| compound | symmetry | theory | work function Φ [eV] |
|---|---|---|---|
| hexagonal Zr6ZnSb2(10-10) | P-62m, hexagonal | DFT (r2SCAN) | 3.69 |